Within HSE06, Ge on Al's site next to interstitial H in wurtzite AlN (P63mc) (charge -1, spin 1/2, about Cs symmetry) (remark: this charge is never the stable one) is found to have a net spin on all the Al atoms of 0.10 electrons, a net spin on all the Ge atoms of 0.30 electrons, a net spin on all the H atoms of 0.01 electrons and a net spin on all the N atoms of 0.59 electrons.
the gas-phase insertion Ti(CH3)2Cp2 + SiF2 → Ti(SiF2CH3)(CH3)Cp2 was studied in transition-state theory with Eckart tunneling on PW6B95-D3(BJ)//ωB97X-D3(BJ) (remark: the same calculation in ωB97M-V missed its lab check on rates; may be far slower at low pressure), where its log10 of the rate constant in cm³ molecule⁻¹ s⁻¹ (100 °C, high-pressure limit) equals -14.5, its log10 of the rate constant in cm³ molecule⁻¹ s⁻¹ (200 °C, high-pressure limit) equals -14.7, its log10 of the rate constant in cm³ molecule⁻¹ s⁻¹ (300 °C, high-pressure limit) equals -14.8 and its log10 of the rate constant in cm³ molecule⁻¹ s⁻¹ (400 °C, high-pressure limit) equals -14.8.
interstitial Re inside the layer in free-standing monolayer 2H-WSe2 was studied in rev-vdW-DF2 (remark: the same atoms are lower as another defect; its charges may be different centres; such values missed their lab check), where its transition level above valence band (+2/+1) equals -0.54 eV, its transition level below conduction band (+2/+1) equals 2.14 eV, its transition level relative to the vacuum level (+2/+1) equals -5.85 eV, its transition level above valence band (+1/0) equals 0.44 eV, its transition level below conduction band (+1/0) equals 1.16 eV and its transition level relative to the vacuum level (+1/0) equals -4.87 eV.
the reaction Ru(chd)(CO)3(g) + 4/3 O3(g) → Ru(s) + C6H6(g) + 3 CO2(g) + H2O(g) (chd: 1,3-cyclohexadiene) was studied in ωB97M-V with measured sublimation enthalpies (remark: this method missed its lab check), where its reaction enthalpy at 298 K equals -12.64 eV.
Within r²SCAN+rVV10 on r²SCAN geometries, decohesion at a ($\bar{1}$11) layer of interstitial hydrogen atoms in monoclinic HfO$_{2}$ (No. 14) (baddeleyite structure, axes a < b < c, β = 100°, 4.57 H per nm² or 2 per primitive cell of the plane, neutral cell, cut between atomic planes 0.67 Å apart, with O outermost on both sides) (remark: not checked against measurements) is found to have a change in the relaxed work of separation per H atom (its segregation energy from the crystal to the new surface, negative if it embrittles) of -0.91 eV, a relative change in the relaxed work of separation (from the pure crystal's) of -22.0 % and a relaxed work of separation (both faces together) of 2.36 J/m².
the protolytic elimination of HCl from Zr(CH$_{3}$O)Cl$_{3}$ + CH$_{3}$OH to form Zr(CH$_{3}$O)$_{2}$Cl$_{2}$ in the gas phase was studied in transition-state theory with Eckart tunneling on ωB97M-V//ωB97X-D3(BJ) (remark: this method missed its lab check on rates), where its log10 of the rate constant in cm³ molecule⁻¹ s⁻¹ (100 °C, high-pressure limit) equals -15.1, its log10 of the rate constant in cm³ molecule⁻¹ s⁻¹ (200 °C, high-pressure limit) equals -14.9, its log10 of the rate constant in cm³ molecule⁻¹ s⁻¹ (300 °C, high-pressure limit) equals -14.7 and its log10 of the rate constant in cm³ molecule⁻¹ s⁻¹ (400 °C, high-pressure limit) equals -14.6.
Within r²SCAN, Fd-3m diamond containing 5.5×10²¹ cm⁻³ of substitutional B (3.12% of all C sites) (periodic array of neutral dopants, at the undoped r2SCAN lattice, no spin-orbit coupling) (remark: not checked against measurements; the Fermi level is uncertain) is found to have a Fermi level below the valence band edge of 0.756 eV and a Fermi level below the conduction band edge of 4.950 eV.
A substitutional C impurity at the Mo site in rhombohedral MoS$_{2}$ was studied in DD-RSH-CAM, where its transition level below conduction band (-1/-2) equals 0.37 eV.
Within a mean-field microkinetic model on r²SCAN+rVV10//rev-vdW-DF2 (worse than guessing on published processes), the Ir(CH2CHCHCH2)Cp/NH$_{3}$ thermal ALD process for Ir on Ir(100) (doses: 10 Pa for 2 s then 100 Pa for 10 s, with 5 s purges) (remark: this model missed its lab check; the model has no sink for the precursor's carbon, so any that stays limits growth; no sign that the precursor is stable) is found to have a highest temperature of the ALD window (scanned from 50 to 400 °C) of 400 °C.
Within transition-state theory on RPBE//r²SCAN+rVV10, the reaction Ni(CO)4 → Ni(CO)3* + CO (neutral ligand's displacement) on hydroxylated α-Al$_{2}$O$_{3}$(0001) with 15.3 bridging OH/nm² (1.37 nm² cell) (remark: not checked against measurements) is found to have a log10 of the rate of crossing the barrier in s⁻¹ (from the gas at 1 Torr, per free site, 100 °C) of -16.9, a log10 of the rate of crossing the barrier in s⁻¹ (from the gas at 1 Torr, per free site, 200 °C) of -12.7, a log10 of the rate of crossing the barrier in s⁻¹ (from the gas at 1 Torr, per free site, 300 °C) of -9.9 and a log10 of the rate of crossing the barrier in s⁻¹ (from the gas at 1 Torr, per free site, 400 °C) of -8.0.
Within rev-vdW-DF2, an ordered monolayer of the phosphonic acid C2H7O3P (R-PO(OH)2 → RPO3H* + ½ H2, R = ethyl) on bare Ag(111) (remark: this kind of calculation missed its lab check) is found to have a packing density with the lowest energy per molecule (out of 3.47, 3.97 and 4.63) of 3.97 molecules/nm².
Fe on Si's site in IrSi (Pnma) was studied in PBEsol on r²SCAN geometries (remark: not checked against measurements), where its solution energy (against bulk Fe and bulk Si) equals 2.80 eV.
Randomly distributed In_Rh substitutional defects in cubic Rh (No. 225) (12.0 per 100 lattice sites, atoms at rest, averaged over directions) was studied in PBEsol + Kubo-Greenwood, where its residual resistivity equals 42.1 μΩ cm and its residual resistivity per defect concentration equals 3.5 μΩ cm per % of sites.
The reaction Ge-S + H2S → Ge-SH + H-S of one molecule with one Ge-S bond in glassy GeS$_{2}$ (mean over 3 typical bonds) was studied in rev-vdW-DF2 on r²SCAN+rVV10 geometries (remark: the same calculation in r2SCAN+rVV10 missed its lab check on reaction energies; a learned potential made the glass), where its reaction energy (from the free gas and the empty glass, negative if favourable) equals 0.29 eV.
A Cl atom (in Cl2OS; bonded to S; Cl-S 2.06 Å) of reacted SOCl2 (turned into CH3Cl2OS (with CH3 from the slab, on Si)) on α-cristobalite SiO$_{2}$(101) surface with 2.4 OSi(CH3)3 and 2.4 OH groups per nm² (coverage 0.61 per nm²) was studied in r²SCAN ΔSCF on r²SCAN+rVV10 geometries (remark: not checked against measurements; one of several forms of this termination; other products may be lower), where its initial-state part of the Cl 2p3/2 shift (relative to Cl bonded to S in gaseous SOCl2) equals -0.47 eV.
the surface step TaBr_ads → Ta_ads + Br_ads on TaSi$_{2}$(10$\bar{1}$2) (Si-terminated) with 3.9 Cl per nm² preadsorbed (1.53 nm² cell) was studied in harmonic transition-state theory on rev-vdW-DF2 (remark: this method missed its lab check on clean surfaces' barriers; the layer rearranges into a higher form than its reference, and a lower one may exist; only an estimate, as no saddle converged), where its log10 of the forward rate constant in s⁻¹ (200 °C) equals -7.6, its log10 of the forward rate constant in s⁻¹ (300 °C) equals -4.2 and its log10 of the forward rate constant in s⁻¹ (400 °C) equals -1.7.